[r2SCAN meta-GGA] HfZn₂GeO₆ in R3: enthalpy of mixing ΔH_mix from the R-3 end members ZnGeO₃ and ZnHfO₃ = 33.20 meV/atom